formula; space group; observed; method; result
zircon-type LuVO4; I4_1/amd; band gap 3.8 eV (single crystal), density 6.23 g/cm³ (zircon type); HSE06; "calculated least direct gap 4.59 eV; density 6.26 g/cm³; energy above competing phases -192 meV/atom"
BaYCuSe3; Cmcm; -; HSE06; "calculated least direct gap 2.10 eV; calculated band gap with spin-orbit coupling 1.71 eV"
Cd2SnO4; Pbam; -; HSE06; "calculated least direct gap 2.14 eV; calculated band gap with spin-orbit coupling 2.09 eV"
Ca2AlO3Br; P4/nmm; -; HSE06; "calculated least direct gap 6.21 eV; calculated band gap with spin-orbit coupling 5.65 eV; density 3.60 g/cm³; energy above competing phases 28 meV/atom"
SrZn2As2; P-3m1; -; HSE06; calculated least direct gap 1.15 eV
Sr3Bi2Se6; C2/m; -; HSE06; "calculated least direct gap 1.38 eV; calculated band gap with spin-orbit coupling 0.96 eV"
Cu2CdSnSe2S2; C2; -; HSE06; "calculated least direct gap 0.95 eV; density 5.21 g/cm³; energy above competing phases 3 meV/atom"
GdGaO3; Pnma; -; PBE0; "calculated least direct gap 6.45 eV; density 8.14 g/cm³; energy above competing phases 39 meV/atom"